{"compound": "LaInGaSn", "space_group": "Pmmm", "method": "r2SCAN+SOC", "formation energy [eV atom⁻¹]": -0.56}
{"compound": "Ca₂Rb₂AsSb", "space_group": "P4mm, #99", "method": "DFT-LDA", "atomic volume [Å³/atom]": 35.4}
{"compound": "Cu₂Ni", "space_group": "I4/mmm, #139", "system": "[110] axis strained uniaxially by -2.4%", "method": "DFT (PBEsol)", "mean density of states in a window of roughly ±0.2 eV centred on EF [states/eV per atom]": 0.660, "average electron speed at the Fermi level [10⁵ m/s]": 4.508, "strain-induced change in total energy [meV/atom]": 1.787, "σ (uniaxial, tension positive) [GPa]": -2.199}
{"compound": "Pt₈RuFe₃", "space_group": "C2/m, #12", "method": "DFT (PBEsol)", "remark": "not the ground state", "energy relative to the composition-weighted average of RuPt₂ and FePt₂ in their I4/mmm forms [meV/atom]": 4.160, "Hill-averaged Poisson ratio": 0.312, "polycrystalline longitudinal sound velocity [km/s]": 4.768, "polycrystalline transverse sound velocity [km/s]": 2.492, "Debye temperature derived from elastic moduli [K]": 343.6}
{"compound": "CuAuCa₂", "space_group": "Fm-3m, #225", "method": "AM05", "lowest zone-centre optic mode frequency (negative when imaginary) [cm-1]": 55.87}
{"compound": "ordered Ga₀.₆Al₀.₄As", "space_group": "Imm2, #44", "experiment": "Ga0.6Al0.4As (alloy, F-43m): band gap 1.92 eV (film, 296 K, band-edge photoluminescence peak energy, composition by AES)", "method": "DD-RSH-CAM", "theoretical minimum direct energy gap [eV]": 2.000}
{"compound": "Cu2ZnGeTe4", "space_group": "I-4", "system": "+2% uniaxial strain along [100], other dimensions held", "method": "r2SCAN+D3(BJ)-ATM", "theoretical band gap [eV]": 0.00}
{"compound": "CuSe", "space_group": "Pmmn", "method": "OFR2", "theoretical band gap [eV]": 0.00}
{"compound": "Cu₂Ag₄Sc₂B", "space_group": "I4/mmm, #139", "system": "fixed Sc₂Rh₄Cu₂B cell", "method": "HSE06 hybrid DFT", "mean density of states in a window of roughly ±0.2 eV centred on EF [states/eV per atom]": 0.481}
{"compound": "ZnPtCoZr", "space_group": "F-43m, #216", "method": "r2SCAN meta-GGA", "magnetization M [μB per atom]": 0.26}
{"compound": "GaZnCu", "space_group": "P-62m, #189", "method": "r2SCAN-L", "remark": "doubtful: it includes the strain energy of another functional's geometry", "formation energy [eV atom⁻¹]": 0.01}
{"compound": "AuLiH₂", "space_group": "R-3m, #166", "system": "[11-20] axis strained uniaxially by -3%", "method": "DFT-LDA", "strain-induced change in total energy [meV/atom]": 1.647, "σ (uniaxial, tension positive) [GPa]": -1.664}